DFT results

With MACE-MPA-0 (machine-learned potential), we obtain for rhombohedral Au3NbSeTe3 (R3m) a cell volume per atom of 30.1 Å3/atom.
With r2SCAN, we obtain for hexagonal MoNi2 (P6/mmm) a cell volume per atom of 12.0 Å3/atom.